Q: What does HSE06 hybrid DFT give for a rhodium dopant on a lead site (Rh_Pb) in galena (lead(II) sulfide) (site fraction 1/16) (remark: doubtful)?
A: The net spin moment of the cell is 1 μB and the largest spin moment on one atom is 0.537 μB.